Crystal & Symmetry & Method & n_∞ & ε_∞ & Index of refraction at 589 nm & Double refraction at long wavelengths & Birefringence Δn at 589 nm & Abbe value \\
\hline
CsNaB2Cl8 & P-3 & r2SCAN+rVV10 shifted to the HSE06 gap & 1.68 & 2.84 & 1.70 & 0.007 & 0.008 & 54 \\